Computed values

DFT-r2SCAN run on Ba₃MnN₃ (space group No. 176) (remark: metallic, and in good metals electrons carry most of the heat) finished: PBEsol Wiedemann-Franz electronic thermal conductivity κel at room temperature = 3.3 W/mK, Pugh's ratio B/G = 1.74, compressional wave velocity = 3.65 km s⁻¹, transverse sound velocity = 2.08 km s⁻¹, average sound speed v_avg = 2.32 km s⁻¹, Debye temperature = 243 K, amorphous limit of the lattice thermal conductivity = 0.54 W/mK
DFT-r2SCAN run on Sc₂GaAs (space group No. 63) (remark: metallic, and in good metals electrons carry most of the heat) finished: PBEsol Wiedemann-Franz electronic thermal conductivity κel at room temperature = 19 W/mK, Pugh's ratio B/G = 1.58, compressional wave velocity = 5.70 km s⁻¹, transverse sound velocity = 3.34 km s⁻¹, average sound speed v_avg = 3.70 km s⁻¹, Debye temperature = 403 K, amorphous limit of the lattice thermal conductivity = 0.92 W/mK
DFT-r2SCAN run on VW (space group No. 221) (remark: metallic, and in good metals electrons carry most of the heat) finished: electronic part of the thermal conductivity at room temperature derived from the electrical resistivity via the W–F law = 92 W/mK, Pugh's ratio B/G = 4.30, compressional wave velocity = 5.01 km s⁻¹, transverse sound velocity = 2.11 km s⁻¹, average sound speed v_avg = 2.39 km s⁻¹, Debye temperature = 292 K, amorphous limit of the lattice thermal conductivity = 0.87 W/mK
DFT-r2SCAN run on Sr₂Pd₃P₃ (space group No. 71) (remark: metallic, and in good metals electrons carry most of the heat) finished: electronic part of the thermal conductivity at room temperature derived from the electrical resistivity via the W–F law = 15 W/mK, Pugh's ratio B/G = 2.05, compressional wave velocity = 5.07 km s⁻¹, transverse sound velocity = 2.76 km s⁻¹, average sound speed v_avg = 3.08 km s⁻¹, Debye temperature = 342 K, amorphous limit of the lattice thermal conductivity = 0.82 W/mK
DFT-r2SCAN run on La₂AgIn₃ (space group No. 8) (remark: metallic, and in good metals electrons carry most of the heat) finished: electronic part of the thermal conductivity at room temperature derived from the electrical resistivity via the W–F law = 8.4 W/mK, Pugh's ratio B/G = 1.79, compressional wave velocity = 3.73 km s⁻¹, transverse sound velocity = 2.11 km s⁻¹, average sound speed v_avg = 2.35 km s⁻¹, Debye temperature = 232 K, amorphous limit of the lattice thermal conductivity = 0.49 W/mK
DFT-r2SCAN run on SrNiGe₂ (space group No. 63) (remark: metallic, and in good metals electrons carry most of the heat) finished: electronic part of the thermal conductivity at room temperature derived from the electrical resistivity via the W–F law = 27 W/mK, Pugh's ratio B/G = 1.78, compressional wave velocity = 4.70 km s⁻¹, transverse sound velocity = 2.67 km s⁻¹, average sound speed v_avg = 2.96 km s⁻¹, Debye temperature = 327 K, amorphous limit of the lattice thermal conductivity = 0.76 W/mK
DFT-r2SCAN run on Mg₂Pt₅B (space group No. 107) (remark: metallic, and in good metals electrons carry most of the heat) finished: electronic part of the thermal conductivity at room temperature derived from the electrical resistivity via the W–F law = 51 W/mK, Pugh's ratio B/G = 2.39, compressional wave velocity = 4.15 km s⁻¹, transverse sound velocity = 2.15 km s⁻¹, average sound speed v_avg = 2.41 km s⁻¹, Debye temperature = 286 K, amorphous limit of the lattice thermal conductivity = 0.75 W/mK
DFT-r2SCAN run on ZrRh₄Zn₂Al (space group No. 123) (remark: metallic, and in good metals electrons carry most of the heat) finished: electronic part of the thermal conductivity at room temperature derived from the electrical resistivity via the W–F law = 84 W/mK, Pugh's ratio B/G = 2.28, compressional wave velocity = 5.71 km s⁻¹, transverse sound velocity = 3.01 km s⁻¹, average sound speed v_avg = 3.36 km s⁻¹, Debye temperature = 413 K, amorphous limit of the lattice thermal conductivity = 1.1 W/mK
DFT-r2SCAN run on SrPdIn (space group No. 62) (remark: metallic, and in good metals electrons carry most of the heat) finished: electronic part of the thermal conductivity at room temperature derived from the electrical resistivity via the W–F law = 29 W/mK, Pugh's ratio B/G = 2.48, compressional wave velocity = 3.60 km s⁻¹, transverse sound velocity = 1.84 km s⁻¹, average sound speed v_avg = 2.06 km s⁻¹, Debye temperature = 210 K, amorphous limit of the lattice thermal conductivity = 0.48 W/mK
DFT-r2SCAN run on Ti₂NbSnN (space group No. 63) (remark: metallic, and in good metals electrons carry most of the heat) finished: electronic part of the thermal conductivity at room temperature derived from the electrical resistivity via the W–F law = 15 W/mK, Pugh's ratio B/G = 2.98, compressional wave velocity = 5.71 km s⁻¹, transverse sound velocity = 2.75 km s⁻¹, average sound speed v_avg = 3.09 km s⁻¹, Debye temperature = 371 K, amorphous limit of the lattice thermal conductivity = 1.0 W/mK
DFT-r2SCAN run on CrB-type ThCo (remark: metallic, and in good metals electrons carry most of the heat) finished: electronic part of the thermal conductivity at room temperature derived from the electrical resistivity via the W–F law = 41 W/mK, Pugh's ratio B/G = 4.63, compressional wave velocity = 3.37 km s⁻¹, transverse sound velocity = 1.38 km s⁻¹, average sound speed v_avg = 1.56 km s⁻¹, Debye temperature = 170 K, amorphous limit of the lattice thermal conductivity = 0.46 W/mK
DFT-r2SCAN run on Ti₂ZnIn (space group No. 123) (remark: metallic, and in good metals electrons carry most of the heat) finished: electronic part of the thermal conductivity at room temperature derived from the electrical resistivity via the W–F law = 16 W/mK, Pugh's ratio B/G = 1.60, compressional wave velocity = 5.40 km s⁻¹, transverse sound velocity = 3.15 km s⁻¹, average sound speed v_avg = 3.50 km s⁻¹, Debye temperature = 402 K, amorphous limit of the lattice thermal conductivity = 0.97 W/mK
DFT-r2SCAN run on Hf₂CuAs₄ (space group No. 115) (remark: metallic, and in good metals electrons carry most of the heat) finished: electronic part of the thermal conductivity at room temperature derived from the electrical resistivity via the W–F law = 50 W/mK, Pugh's ratio B/G = 1.96, compressional wave velocity = 4.57 km s⁻¹, transverse sound velocity = 2.52 km s⁻¹, average sound speed v_avg = 2.80 km s⁻¹, Debye temperature = 317 K, amorphous limit of the lattice thermal conductivity = 0.77 W/mK
DFT-r2SCAN run on Y2PtZn (space group Amm2) (remark: metallic, and in good metals electrons carry most of the heat) finished: electronic part of the thermal conductivity at room temperature derived from the electrical resistivity via the W–F law = 18 W/mK, Pugh's ratio B/G = 3.65, compressional wave velocity = 3.79 km s⁻¹, transverse sound velocity = 1.70 km s⁻¹, average sound speed v_avg = 1.91 km s⁻¹, Debye temperature = 201 K, amorphous limit of the lattice thermal conductivity = 0.50 W/mK
DFT-r2SCAN run on Mg₂IrAg₂ (space group No. 139) (remark: metallic, and in good metals electrons carry most of the heat) finished: electronic part of the thermal conductivity at room temperature derived from the electrical resistivity via the W–F law = 120 W/mK, Pugh's ratio B/G = 2.16, compressional wave velocity = 4.19 km s⁻¹, transverse sound velocity = 2.24 km s⁻¹, average sound speed v_avg = 2.50 km s⁻¹, Debye temperature = 293 K, amorphous limit of the lattice thermal conductivity = 0.75 W/mK
DFT-r2SCAN run on Ca₃Rh₂Ga₃ (space group No. 62) (remark: metallic, and in good metals electrons carry most of the heat) finished: PBEsol Wiedemann-Franz electronic thermal conductivity κel at room temperature = 5.5 W/mK, Pugh's ratio B/G = 2.85, compressional wave velocity = 4.34 km s⁻¹, transverse sound velocity = 2.12 km s⁻¹, average sound speed v_avg = 2.38 km s⁻¹, Debye temperature = 254 K, amorphous limit of the lattice thermal conductivity = 0.61 W/mK
DFT-r2SCAN run on DyPd₂Ge₂ (space group No. 139) (remark: metallic, and in good metals electrons carry most of the heat) finished: electronic part of the thermal conductivity at room temperature derived from the electrical resistivity via the W–F law = 35 W/mK, Pugh's ratio B/G = 3.20, compressional wave velocity = 4.31 km s⁻¹, transverse sound velocity = 2.03 km s⁻¹, average sound speed v_avg = 2.28 km s⁻¹, Debye temperature = 259 K, amorphous limit of the lattice thermal conductivity = 0.68 W/mK
DFT-r2SCAN run on TaNbSn (space group No. 107) (remark: metallic, and in good metals electrons carry most of the heat) finished: electronic part of the thermal conductivity at room temperature derived from the electrical resistivity via the W–F law = 36 W/mK, Pugh's ratio B/G = 1.92, compressional wave velocity = 5.03 km s⁻¹, transverse sound velocity = 2.79 km s⁻¹, average sound speed v_avg = 3.10 km s⁻¹, Debye temperature = 346 K, amorphous limit of the lattice thermal conductivity = 0.83 W/mK
DFT-r2SCAN run on TaMoB₂ (space group No. 38) (remark: metallic, and in good metals electrons carry most of the heat) finished: electronic part of the thermal conductivity at room temperature derived from the electrical resistivity via the W–F law = 49 W/mK, Pugh's ratio B/G = 1.49, compressional wave velocity = 7.17 km s⁻¹, transverse sound velocity = 4.27 km s⁻¹, average sound speed v_avg = 4.72 km s⁻¹, Debye temperature = 637 K, amorphous limit of the lattice thermal conductivity = 1.8 W/mK
DFT-r2SCAN run on Cu7Si (space group Fm-3m) (remark: metallic, and in good metals electrons carry most of the heat) finished: electronic part of the thermal conductivity at room temperature derived from the electrical resistivity via the W–F law = 120 W/mK, Pugh's ratio B/G = 3.04, compressional wave velocity = 5.31 km s⁻¹, transverse sound velocity = 2.54 km s⁻¹, average sound speed v_avg = 2.86 km s⁻¹, Debye temperature = 377 K, amorphous limit of the lattice thermal conductivity = 1.1 W/mK
r²SCAN+rVV10 run on BaZr₄Te₈ (space group No. 166) (remark: metallic, and in good metals electrons carry most of the heat) finished: PBEsol Wiedemann-Franz electronic thermal conductivity κel at room temperature = 6.1 W/mK, Pugh's ratio B/G = 1.57, compressional wave velocity = 3.10 km s⁻¹, transverse sound velocity = 1.82 km s⁻¹, average sound speed v_avg = 2.02 km s⁻¹, Debye temperature = 182 K, amorphous limit of the lattice thermal conductivity = 0.35 W/mK
DFT-r2SCAN run on Sc8ZrN6 (space group R-3) (remark: metallic, and in good metals electrons carry most of the heat) finished: electronic part of the thermal conductivity at room temperature derived from the electrical resistivity via the W–F law = 30 W/mK, Pugh's ratio B/G = 1.71, compressional wave velocity = 7.55 km s⁻¹, transverse sound velocity = 4.33 km s⁻¹, average sound speed v_avg = 4.81 km s⁻¹, Debye temperature = 591 K, amorphous limit of the lattice thermal conductivity = 1.5 W/mK
r²SCAN+rVV10 run on CdI2-type titanium ditelluride (remark: metallic, and in good metals electrons carry most of the heat) finished: κe at room temperature (Wiedemann–Franz, r2SCAN) = 8.3 W/mK, Pugh's ratio B/G = 1.52, compressional wave velocity = 3.07 km s⁻¹, transverse sound velocity = 1.82 km s⁻¹, average sound speed v_avg = 2.02 km s⁻¹, Debye temperature = 199 K, amorphous limit of the lattice thermal conductivity = 0.41 W/mK
DFT-r2SCAN run on HfGe (space group No. 225) (remark: metallic, and in good metals electrons carry most of the heat) finished: electronic part of the thermal conductivity at room temperature derived from the electrical resistivity via the W–F law = 30 W/mK, Pugh's ratio B/G = 2.09, compressional wave velocity = 4.37 km s⁻¹, transverse sound velocity = 2.36 km s⁻¹, average sound speed v_avg = 2.63 km s⁻¹, Debye temperature = 290 K, amorphous limit of the lattice thermal conductivity = 0.69 W/mK